DFT results

1. Cd5Au3 in I4/mcm: r2SCAN, for the best-conducting or the mean polarisation (remark: above a zero of ε1 at 7.63 eV that is too damped to count) first plasmon energy E_p (best-conducting or mean polarisation) 9.07 eV
2. Cu2LiSi2 in I4/mmm, wavelength: 800, thickness: 10: PBEsol, for the best-conducting or the mean polarisation (remark: above a zero of ε1 at 2.47 eV that is too damped to count) first plasmon energy E_p (best-conducting or mean polarisation) 16.38 eV
3. Ir5Lu6Li25 in P4/mmm: r2SCAN, for the best-conducting or the mean polarisation (remark: above a zero of ε1 at 3.47 eV that is too damped to count) first plasmon energy E_p (best-conducting or mean polarisation) 10.57 eV
4. LiWO3 in R3c: r2SCAN, for the best-conducting or the mean polarisation first plasmon energy E_p (best-conducting or mean polarisation) 2.55 eV
5. Mg7SrP in I4mm, wavelength: 532, thickness: 10: PBEsol, for the best-conducting or the mean polarisation first plasmon energy E_p (best-conducting or mean polarisation) 11.50 eV
6. YMgAl in P-62m, wavelength: 532, thickness: 10: r2SCAN, for the best-conducting or the mean polarisation first plasmon energy E_p (best-conducting or mean polarisation) 12.98 eV
7. TaSe3 in P21/m: r2SCAN, for the best-conducting or the mean polarisation first plasmon energy E_p (best-conducting or mean polarisation) 20.69 eV
8. Cu2CaBaSi2 in P-3m1: r2SCAN, for the best-conducting or the mean polarisation first plasmon energy E_p (best-conducting or mean polarisation) 3.00 eV